Calculated properties

Task: estimate the LAK on r2SCAN geometries result for an O atom (neighbours Ga at 1.79 Å (which has 3 O), Zn at 1.91 Å (4 O), In at 2.15 Å (5 O); 2.91 Å from the defect) at an O vacancy with one H 3.8 Å away (charge 0; as H on metal; the missing O was bonded to 2 In and 1 Zn; the metals nearest to the vacant site are Zn at 1.6 Å, Ga at 1.8 Å, Zn at 2.2 Å, Zn at 3.1 Å and In at 3.1 Å) in amorphous indium gallium zinc oxide with an atomic ratio of In:Ga:Zn = 2:1:2 (remark: a learned potential made the glass; this form is never the stable one in HSE06).
Answer: s-orbital spin population in the atom's PAW sphere 0.005 electrons and p-orbital spin population in the atom's PAW sphere 0.068 electrons

Task: estimate the r2SCAN+rVV10 result for a supported 5-atom Mn cluster on adsorbate-free C54-TiSi2(001) (energetically best mounded or standing shape) (remark: the thin slab distorts; the surface is metastable, as it has a lower form).
Answer: shortest Mn-Mn distance in the cluster 2.63 Å, d_min to surface Si 2.44 Å, net Bader charge of the cluster 0.48 e, Σm_Hirshfeld over the cluster atoms (spin only) 11.5 μB and cluster–support adhesion energy, E_adh (gas-phase cluster fixed in the adsorbed geometry as reference, positive for binding) 9.35 eV

Q: What does LAK with a full core hole on r2SCAN geometries give for an O atom (neighbours Zn at 1.96 Å (which has 3 O), Ga at 2.03 Å (3 O), In at 2.13 Å (5 O), Zn at 2.19 Å (4 O); 2.96 Å from the defect) at an O vacancy (charge 0; the missing O was bonded to 2 In, 1 Ga and 1 Zn; nearest metals Ga at 1.6 Å, In at 1.9 Å, Zn at 2.3 Å, In at 2.7 Å and Ga at 3.0 Å) in amorphous indium gallium zinc oxide with an atomic ratio of In:Ga:Zn = 1:1:2 (remark: such values missed their lab check; a learned potential made the glass; includes a lasting rearrangement of the glass)?
A: The O K-edge XAS onset shift vs. the same atom in the defect-free structure is -0.42 eV and the O K-edge absorption centroid shift relative to the same atom without the defect is -0.26 eV.

Q: What does r2SCAN on HSE06 geometries give for a Be-on-Al substitution paired with a C-on-N substitution in wurtzite aluminum nitride (charge +1, spin 1/2, about Cs symmetry, nucleus: Al with 4 N at 1.88 to 1.90 Å, 4.93 Å from the atom with the most spin, mean of 2 alike) (remark: this charge is never the stable one; the isotropic part lacks core polarization)?
A: The isotropic component of the aluminum-27 hyperfine interaction is 8.30 MHz and the axial part b of the aluminum-27 hyperfine interaction (A∥ = A_iso + 2b) is 1.18 MHz.

Task: estimate the result of a mean-field microkinetic model on RPBE//rev-vdW-DF2 (worse than guessing on published processes) for thermal ALD of Al3Ti on Al-terminated Al3Ti(110) from Ti(N(CH3)2)3Cp, then Al(CH3)2Cl, then H2 (doses: 10 Pa for 2 s then 100 Pa for 10 s then 100 Pa for 10 s, with 5 s purges) (remark: this model missed its lab check; the model has no sink for the precursor's carbon, so any that stays limits growth; saturation is unsure, as dense layers rebuild the surface; no growth of Al3Ti, with solid TiC favoured; that may be false, as this functional puts deposition too far uphill).
Answer: net growth per cycle of aluminum at a deposition temperature of 100 °C -0.022 atoms/nm² and net growth per cycle of titanium at a deposition temperature of 100 °C 0.00 atoms/nm²

Q: What does HSE06 hybrid DFT give for an Al-on-Si substitution in zircon-type ZrSiO4 (charge +1, spin 1, about C2 symmetry, nucleus: O with 1 Si at 1.63 Å and 2 Zr at 2.14 to 2.28 Å, 2.81 Å from the atom with the most spin, mean of 2 alike) (remark: a lower, rearranged state exists)?
A: The ¹⁷O principal hyperfine coupling constant (smallest in magnitude) is 0.69 MHz, the intermediate-magnitude principal value of the ¹⁷O hyperfine tensor is 0.89 MHz, the ¹⁷O A-tensor eigenvalue of largest magnitude is -5.52 MHz and the core contribution to the ¹⁷O Fermi contact term is 1.58 MHz.

Q: What does PBEsol (partly with r2SCAN force constants) + T-matrix and Boltzmann transport give for interstitial As in wurtzite GaN [P63mc] (charge +3, no free-carrier scattering, 1e20 defects/cm³) (remark: the same calculation in r2SCAN missed its lab check on dopants that give free carriers; the defect's scattering is probably a little low; rough, as an atom is too loosely held to be harmonic)?
A: The average phonon-defect scattering rate at 1 THz due to force-constant changes only is 2.8 ns⁻¹, the average phonon-defect scattering rate at 1.5 THz due to force-constant changes only is 2.8 ns⁻¹, the average phonon-defect scattering rate at 2 THz due to force-constant changes only is 7.8 ns⁻¹, the average phonon-defect scattering rate at 3 THz due to force-constant changes only is 46 ns⁻¹, the average phonon-defect scattering rate at 4 THz due to force-constant changes only is 140 ns⁻¹ and the average phonon-defect scattering rate at 6 THz due to force-constant changes only is 150 ns⁻¹.

Task: estimate the r2SCAN with HSE06 band edges result for a Se-on-O substitution in rhombohedral barium titanate (remark: a further charge may be stable).
Answer: q_max (stable charge states) 4 e and minimum stable charge q_min 0.00 e